EuSi2 (I41/amd)
functional: hybrid DFT (HSE06)
theoretical band gap Eg: 0.0 eV

C₈H₆N₂O₂Se₄ (P-1, #2)
functional: PBEsol+D3(BJ)
theoretical band gap Eg: 0.7 eV

RhCu₄Ag₄ (I4/mmm, #139)
functional: rev-vdW-DF2
theoretical band gap Eg: 0.0 eV

ZrS2 (P21/m), on the lattice of CmS2
functional: DFT (r2SCAN)
theoretical band gap Eg: 0.2 eV
lab value: unstrained ZrS2 (phase not stated): band gap 1.68 eV (single crystal, 298 K, indirect, E perpendicular to c, optical transmission)

TaTi3V6W2 (R3m)
functional: hybrid DFT (HSE06)
theoretical band gap Eg: 0.0 eV

RuN3O3I (P63mc), on the lattice of RuN3O3Br
functional: PBEsol+DMFT
theoretical band gap Eg: 1.4 eV

SrCo₃ (R-3m, #166), on the lattice of SrCu3
functional: HSE12s
theoretical band gap Eg: 0.0 eV

lead(II) sulfide (PbS) (R3m, #160)
functional: hybrid DFT (HSE06)
theoretical band gap Eg: 2.0 eV
lab value: PbS (galena, Fm-3m): band gap 0.4 eV

V₂Se₅ (Pmmn, #59)
functional: HSE06+D3(BJ)
theoretical band gap Eg: 0.9 eV

IrNi₆Au (P4/mmm, #123)
functional: HSE12
theoretical band gap Eg: 0.0 eV

tin(IV) selenide (SnSe₂) (Pa-3, #205)
functional: SG4
theoretical band gap Eg: 0.0 eV
lab value: SnSe2 (phase not stated): band gap 1.0 eV (single crystal, indirect)

Ba4PBiS (I4mm), at 1 GPa
functional: hybrid DFT (HSE06)
theoretical band gap Eg: 1.1 eV

Ti₄Ag₃Au₅ (I4mm, #107), I4mm order with 60% unlike pairs
functional: DFT (r2SCAN)
theoretical band gap Eg: 0.0 eV

copper(II) molybdate (CuMoO₄) (C2/c, #15)
functional: hybrid DFT (HSE06)
remark: doubtful
theoretical band gap Eg: 2.5 eV

arsenic monoselenide (AsSe) (P6₃/mmc, #194), at 4.5 GPa
functional: MN12-SX
theoretical band gap Eg: 0.0 eV
lab value: AsSe (amorphous) at ambient pressure: optical gap 1.55 eV (298 K, photon energy where absorption coefficient is about 8 cm-1, optical transmission)

Ga₆AlPSb₆ (Imm2, #44)
functional: optPBE-vdW
remark: doubtful: the gap is so narrow that the bands may be crossed or inverted
theoretical band gap Eg: 0.1 eV

ZrCrAs (Pnma, #62), on the lattice of ZrCrP
functional: HISS
theoretical band gap Eg: 0.0 eV

NiAg2Mn2O6 (R3)
functional: hybrid DFT (HSE06)
theoretical band gap Eg: 2.8 eV

Mn₂RuAuSb₂ (P-4m2, #115), +3% uniaxial strain along [110], other dimensions held
functional: PBEsol+SOC
theoretical band gap Eg: 0.0 eV

Sr₂Ca₂Sb₂Te (I4/mmm, #139)
functional: TPSSh
theoretical band gap Eg: 1.1 eV

CoNi₃Sn₂ (P-3m1, #164)
functional: HISS
theoretical band gap Eg: 0.0 eV

MnFeGe (Pmmn), +1.6% biaxial strain in the (001) plane
functional: DFT (r2SCAN)
theoretical band gap Eg: 0.0 eV

B19 WIr, +3.38% shear strain between [001] and [100]
functional: HISS
theoretical band gap Eg: 0.0 eV

WHf3S4Se4 (R3m)
functional: DFT (PBEsol)
theoretical band gap Eg: 0.0 eV

Sc₆Ru₄CuAu (I4/mmm, #139), +4.5% shear strain between [100] and [001]
functional: r2SCAN-L
theoretical band gap Eg: 0.0 eV

BaMn₂In₂ (I4/mmm, #139)
functional: HSEsol
theoretical band gap Eg: 0.0 eV

La₂RhIn₄Ge₂ (I4/mmm, #139), on the lattice of La2RhAl4Ge2
functional: DFT (r2SCAN)
theoretical band gap Eg: 0.0 eV

Ca6Al2O (Fm-3m), on the lattice of Ca6In2O
functional: vdW-DF3-opt1
theoretical band gap Eg: 0.0 eV

fcc Ar (Fm-3m)
functional: HSE06+D3
theoretical band gap Eg: 10.2 eV
lab value: band gap 13.85 eV (solid, exciton series limit, solidified gas, electron energy loss)

Na₅PO₄Te (P4/nmm, #129)
functional: hybrid DFT (HSE06)
theoretical band gap Eg: 3.6 eV

Cu₅Au₅Sn₂ (P2, #3), at 10 GPa
functional: hybrid DFT (HSE06)
theoretical band gap Eg: 0.0 eV

double perovskite Sr₂CrTaO₆, spins alternating (111) planes
functional: r2SCAN0
theoretical band gap Eg: 5.9 eV